First-principles data

Compound & Case & Theory & Remark & Result \\
\hline
methylated a-SiO$_{2}$ (SiOCH model) with 2.8 Si-CH$_{3}$ and 1.4 OH per nm² & reaction O-H* + WF6 → O-WF5* + HF, at a gas pressure of 10 Pa, in a 1.45 nm² simulation cell & transition-state theory on HSE06-D3(BJ)//r²SCAN+rVV10 & r2SCAN+rVV10 missed its lab check on sticking probabilities; one patch of a glass that a learned potential made; the slab may have a lower form & log10 of the site-normalized net reaction rate in s⁻¹ at 150 °C, with competing channels neglected -5.7; log10 of the site-normalized net reaction rate in s⁻¹ at 250 °C, with competing channels neglected -4.7; log10 of the site-normalized net reaction rate in s⁻¹ at 350 °C, with competing channels neglected -4.0; log10 of the site-normalized net reaction rate in s⁻¹ at 450 °C, with competing channels neglected -3.5 \\
bare W(110) & reaction Mo(cht)(CO)3 → Mo(cht)(CO)2* + CO* (Mo(cht)(CO)3 = tricarbonyl(cycloheptatriene)molybdenum) at a full inhibitor layer of acetic acid (bound by AcOH → C2H3O2* + ½ H2; 7.4 per nm²), 1.48 nm² cell, gas at 10 Pa & transition-state theory on optB88-vdW//r²SCAN+rVV10 & not checked against measurements; from a constrained structure, not a true saddle; the final products' energy is unknown; with estimated vibrations & log10 of the site-normalized net reaction rate in s⁻¹ at 150 °C, with competing channels neglected -72.0; log10 of the site-normalized net reaction rate in s⁻¹ at 250 °C, with competing channels neglected -59.1; log10 of the site-normalized net reaction rate in s⁻¹ at 350 °C, with competing channels neglected -50.3 \\
a-Ta$_{2}$O$_{5}$ (4.7 OH/nm²) & reaction Hf(OiPr)4 → Hf(OiPr)3* + OiPr* (Hf(OiPr)4 = tetraisopropoxohafnium), at a gas pressure of 10 Pa, in a 1.27 nm² simulation cell & transition-state theory on optB88-vdW//r²SCAN+rVV10 & r2SCAN+rVV10 missed its lab check on sticking probabilities; crowded by its periodic images; one patch of a glass that a learned potential made; the adsorbed molecule has a nearly broken bond; the product can fall back, so it assumes a further step that takes 1 s; the saddle may be that of another motion; the slab has a lower form; with estimated vibrations & log10 of the site-normalized net reaction rate in s⁻¹ at 150 °C, with competing channels neglected 4.1; log10 of the site-normalized net reaction rate in s⁻¹ at 250 °C, with competing channels neglected 4.0; log10 of the site-normalized net reaction rate in s⁻¹ at 350 °C, with competing channels neglected 3.9; log10 of the site-normalized net reaction rate in s⁻¹ at 450 °C, with competing channels neglected 3.2 \\
amorphous Al2O3 with 7.2 OH per nm² & reaction SiMe3Cl → SiMe3* + Cl* (SiMe3Cl = chlorotrimethylsilane), 1.11 nm² cell, gas at 10 Pa & transition-state theory on r²SCAN+rVV10 & this method missed its lab check on sticking probabilities; one patch of a glass that a learned potential made; the product can fall back, so it assumes a further step that takes 1 s; the slab has a lower form; with estimated vibrations & log10 of the site-normalized net reaction rate in s⁻¹ at 150 °C, with competing channels neglected -9.5; log10 of the site-normalized net reaction rate in s⁻¹ at 250 °C, with competing channels neglected -10.4; log10 of the site-normalized net reaction rate in s⁻¹ at 350 °C, with competing channels neglected -11.1; log10 of the site-normalized net reaction rate in s⁻¹ at 450 °C, with competing channels neglected -11.5 \\
bare Ru(0001) & reaction [C4H9S]* + MoO2Cl2 → Cl* + [C4H9S]MoO2Cl* at a full inhibitor layer of butanethiol (bound by BuSH → C4H9S* + ½ H2; 5.7 per nm²), less one molecule per cell,, 1.57 nm² cell, gas at 10 Pa & transition-state theory on r²SCAN+rVV10 & not checked against measurements; from a constrained structure, not a true saddle; the adsorbed precursor is ionized, so this holds only at about one per cell; the separated products may be too high; the top may be a constrained point on the way into the layer; with estimated vibrations & log10 of the site-normalized net reaction rate in s⁻¹ at 250 °C, with competing channels neglected -0.5; log10 of the site-normalized net reaction rate in s⁻¹ at 400 °C, with competing channels neglected -0.5; log10 of the site-normalized net reaction rate in s⁻¹ at 550 °C, with competing channels neglected -0.4 \\
AlN(0001), with NH2 on three in four of the top Al atoms and NH3 on the rest, carrying the product of N-H* + MoO2Cl2 → N-MoO2Cl* + HCl & reaction MoO2Cl* + H2 → MoHO2* + HCl, 1.00 nm² cell, gas at 10 Pa & transition-state theory on ωB97M-V//r²SCAN+rVV10 & not checked against measurements; the adsorbed by-product has given its proton to another atom; the polar slab has an unscreened field; the precursor's own reaction is doubtful; the reference surface relaxed to a lower form & log10 of the site-normalized net reaction rate in s⁻¹ at 150 °C, with competing channels neglected -18.8; log10 of the site-normalized net reaction rate in s⁻¹ at 250 °C, with competing channels neglected -14.9; log10 of the site-normalized net reaction rate in s⁻¹ at 350 °C, with competing channels neglected -12.2; log10 of the site-normalized net reaction rate in s⁻¹ at 450 °C, with competing channels neglected -10.3 \\
NH$_{2}$- and H-passivated Si(100)-(2×1) with one of each on every dimer and the NH$_{2}$ groups lined up on a single side of the row & reaction C4H9S* → C4H8 + SH* at a full inhibitor layer of butanethiol (bound by BuSH + NH2* → C4H9S* + NH3; 3.4 per nm²), surface cell area 1.18 nm² & transition-state theory on HSE06-D3(BJ)//r²SCAN+rVV10 & r2SCAN+rVV10 missed its lab check on layers' densities and losses & log10 of the site-normalized net reaction rate in s⁻¹ at 150 °C, with competing channels neglected -16.2; log10 of the site-normalized net reaction rate in s⁻¹ at 250 °C, with competing channels neglected -10.3; log10 of the site-normalized net reaction rate in s⁻¹ at 350 °C, with competing channels neglected -6.3; log10 of the site-normalized net reaction rate in s⁻¹ at 450 °C, with competing channels neglected -3.3 \\
amorphous Si3N4 with 4.3 NH2 and 4.3 NH per nm² & reaction Mo(CO)6 → Mo(CO)5* + CO at a full inhibitor layer of hexafluoroacetylacetone (enol) (bound by Hhfac + NH2* → C5HO2F6* + NH3; 1.7 per nm²), less one molecule per cell,, 1.16 nm² cell, gas at 10 Pa & transition-state theory on rev-vdW-DF2//r²SCAN+rVV10 & not checked against measurements; its edge-sharing tetrahedra may be unusually reactive; one patch of a glass that a learned potential made; the slab has a lower form; with estimated vibrations & log10 of the site-normalized net reaction rate in s⁻¹ at 150 °C, with competing channels neglected -14.0; log10 of the site-normalized net reaction rate in s⁻¹ at 250 °C, with competing channels neglected -11.4; log10 of the site-normalized net reaction rate in s⁻¹ at 350 °C, with competing channels neglected -9.6 \\
a-HfO$_{2}$ (6.7 OH/nm²) & reaction O-H* + Hf(NMe2)4 → O-Hf(NMe2)3* + HNMe2 (Hf(NMe2)4 = tetrakis(dimethylamido)hafnium) at a full inhibitor layer of methoxytrimethylsilane (bound by SiMe3(OMe) + H* → SiC3H9* + CH4O; 2.5 per nm²), less one molecule per cell,, at a gas pressure of 10 Pa, in a 1.19 nm² simulation cell & transition-state theory on HSE06-D3(BJ)//r²SCAN+rVV10 & not checked against measurements; from a constrained structure, not a true saddle; one patch of a glass that a learned potential made; with estimated vibrations & log10 of the site-normalized net reaction rate in s⁻¹ at 150 °C, with competing channels neglected 4.1; log10 of the site-normalized net reaction rate in s⁻¹ at 250 °C, with competing channels neglected 4.1; log10 of the site-normalized net reaction rate in s⁻¹ at 350 °C, with competing channels neglected 3.6 \\
bare TiN(100) & reaction [C2H5O]* + Ru(dmbd)(CO)3 → [C2H5O]Ru(dmbd)(CO)2* + CO (Ru(dmbd)(CO)3 = tricarbonyl(2,3-dimethylbutadiene)ruthenium) at a full inhibitor layer of ethanol (bound by EtOH → C2H5O* + ½ H2; 6.7 per nm²), 1.78 nm² cell, gas at 10 Pa & transition-state theory on rev-vdW-DF2//r²SCAN+rVV10 & not checked against measurements; from a constrained structure, not a true saddle; the final products' energy is unknown; with estimated vibrations & log10 of the site-normalized net reaction rate in s⁻¹ at 150 °C, with competing channels neglected -67.8; log10 of the site-normalized net reaction rate in s⁻¹ at 250 °C, with competing channels neglected -55.5; log10 of the site-normalized net reaction rate in s⁻¹ at 350 °C, with competing channels neglected -47.1 \\
amorphous WO3 with 4.1 OH per nm² (a model of tungsten's native oxide), carrying the product of O-H* + MoO2Cl2 → O-MoO2Cl* + HCl & reaction MoO2Cl* + H2 → MoHOCl(OH)*, at a gas pressure of 10 Pa, in a 1.46 nm² simulation cell & transition-state theory on HSE06-D3(BJ)//r²SCAN+rVV10 & not checked against measurements; one patch of a glass that a learned potential made; the precursor's own reaction is doubtful; the product can fall back, so it assumes a further step that takes 1 s; with estimated vibrations & log10 of the site-normalized net reaction rate in s⁻¹ at 150 °C, with competing channels neglected -18.4; log10 of the site-normalized net reaction rate in s⁻¹ at 250 °C, with competing channels neglected -16.0; log10 of the site-normalized net reaction rate in s⁻¹ at 350 °C, with competing channels neglected -15.3; log10 of the site-normalized net reaction rate in s⁻¹ at 450 °C, with competing channels neglected -14.8 \\
bare Cu(111) & reaction [CH3O3S]* + HfCp(NMe2)3 → NMe2* + [CH3O3S]Hf(C5H5)(NMe2)2* (HfCp(NMe2)3 = (cyclopentadienyl)tris(dimethylamido)hafnium) at a full inhibitor layer of methanesulfonic acid (bound by MeSO3H → CH3SO3* + ½ H2; 5.4 per nm²), less one molecule per cell,, 1.48 nm² cell, gas at 10 Pa & transition-state theory on r²SCAN+rVV10 & not checked against measurements; an unconfirmed saddle; the product can fall back, so it assumes a further step that takes 1 s; the reference layer relaxed to a lower form; with estimated vibrations & log10 of the site-normalized net reaction rate in s⁻¹ at 150 °C, with competing channels neglected -9.4; log10 of the site-normalized net reaction rate in s⁻¹ at 250 °C, with competing channels neglected -9.0; log10 of the site-normalized net reaction rate in s⁻¹ at 350 °C, with competing channels neglected -9.9 \\
bare Mo(110) & reaction MoCl5 → MoCl4* + Cl* at a full inhibitor layer of 3-hexyne (bound by hexyne → C6H9* + ½ H2; 3.3 per nm²), less one molecule per cell,, 1.54 nm² cell, gas at 10 Pa & transition-state theory on optB88-vdW//r²SCAN+rVV10 & not checked against measurements; an unconfirmed saddle; other bonds change too; the product can fall back, so it assumes a further step that takes 1 s; with estimated vibrations & log10 of the site-normalized net reaction rate in s⁻¹ at 250 °C, with competing channels neglected 3.4; log10 of the site-normalized net reaction rate in s⁻¹ at 400 °C, with competing channels neglected 2.7; log10 of the site-normalized net reaction rate in s⁻¹ at 550 °C, with competing channels neglected 2.2 \\
hydroxylated monoclinic ZrO$_{2}$ ($\bar{1}$11) surface with a bridging OH density of 4.5 nm⁻² & reaction O-H* + MoO2Cl2 → O-MoOCl2(OH)*, at a gas pressure of 10 Pa, in a 1.33 nm² simulation cell & transition-state theory on r²SCAN+rVV10 & this method missed its lab check on sticking probabilities; includes a rearrangement of the surface; the product can fall back, so it assumes a further step that takes 1 s; with estimated vibrations & log10 of the site-normalized net reaction rate in s⁻¹ at 150 °C, with competing channels neglected -1.6; log10 of the site-normalized net reaction rate in s⁻¹ at 250 °C, with competing channels neglected -1.1; log10 of the site-normalized net reaction rate in s⁻¹ at 350 °C, with competing channels neglected -1.1; log10 of the site-normalized net reaction rate in s⁻¹ at 450 °C, with competing channels neglected -1.1 \\
Cu2O(100) with 5.6 bridging OH per nm² (a model of copper's native oxide) & reaction O-H* + Hf(MeCp)2Me(OMe) → O-Hf(MeCp)2(OMe)* + CH4 (Hf(MeCp)2Me(OMe) = methoxo(methyl)bis(methylcyclopentadienyl)hafnium), 1.43 nm² cell, gas at 10 Pa & transition-state theory on HSE06-D3(BJ)//r²SCAN+rVV10 & r2SCAN+rVV10 missed its lab check on sticking probabilities; with estimated vibrations & log10 of the site-normalized net reaction rate in s⁻¹ at 150 °C, with competing channels neglected 1.0; log10 of the site-normalized net reaction rate in s⁻¹ at 250 °C, with competing channels neglected 0.2; log10 of the site-normalized net reaction rate in s⁻¹ at 350 °C, with competing channels neglected -0.4; log10 of the site-normalized net reaction rate in s⁻¹ at 450 °C, with competing channels neglected -0.9 \\